DFT results

1. tetragonal PbSn2SSe2 (I4/mmm, tetragonal): LAK theoretical gap between filled and empty levels 0.178 eV
2. CuGe2As3 (Cc), Si substituting for Ge (site 1 of 2), 1 in 12: DFT-r2SCAN theoretical gap between filled and empty levels 0.000 eV
3. spinel CdIn2O4 (Fd-3m, cubic), substitutional Co on the In site, 25% Co doping: DFT-PBEsol theoretical gap between filled and empty levels 0.095 eV
4. orthorhombic SiSSe (Cmmm, orthorhombic), substitutional As on the Se site, sublattice concentration 1/16: HSE06+D3(BJ) theoretical gap between filled and empty levels 1.778 eV, net spin moment of the cell 1 μB, largest spin moment on one atom 0.412 μB
5. Sr4Ti3O10 (I4/mmm), Y substituting for Sr (9-fold site), 12.5% Y: DFT-HSE06 theoretical gap between filled and empty levels 0.000 eV
6. cubic CaPd3S4 (Pm-3n, cubic), substitutional P on the S site, sublattice concentration 1/16: SOGGA (remark: doubtful: the moment doesn't fit the electron count, so bands are partly filled on this k-mesh) theoretical gap between filled and empty levels 0.000 eV
7. tetragonal ZrO2 (P42/nmc, tetragonal), substitutional Ni on the Zr site, sublattice concentration 1/8: B1WC theoretical gap between filled and empty levels 0.000 eV, net spin moment of the cell 4 μB, largest spin moment on one atom 2.013 μB
8. Cu4As4ClF19 (P1): r2SCANh (remark: not the ground state) theoretical gap between filled and empty levels 3.013 eV, largest spin moment on one atom 0.819 μB
9. trigonal Sb6SeTe8 (P3m1, trigonal), substitutional Bi on the Te site (site 7 of 8), sublattice concentration 1/32: DFT (LDA) theoretical gap between filled and empty levels 0.000 eV
10. monoclinic Ga2Al2P3Sb (C2, monoclinic), neutral Sb-on-Al antisite, 32 atoms per supercell: DFT (LDA) theoretical gap between filled and empty levels 0.055 eV
11. PbPdF4 (I4/mcm), neutral Pd interstitial, 24-atom cell: r2SCAN+rVV10 theoretical gap between filled and empty levels 0.195 eV
12. alpha-GeTe (R3m), Mo substituting for Ge, 1 in 16: DFT-HSE06 theoretical gap between filled and empty levels 0.000 eV, net spin moment of the cell 4 μB, largest spin moment on one atom 3.057 μB